According to r2SCAN+U+rVV10, Co₂B₆O₁₂F₃N (R3) has a shear modulus of 32 GPa and a Young's modulus of 84 GPa.